We ran r²SCAN on the (10-10) face of CoNi2Al3 in P-3m1, #164 (7.0 Å thin film) and found that its density of states within about 0.2 eV of the Fermi energy is 0.560 states/eV per atom.